DFT results

## BaRhSF (No. 129), NM calculation
DFT-PBE results
average volume per atom: 20.2 Å³ per atom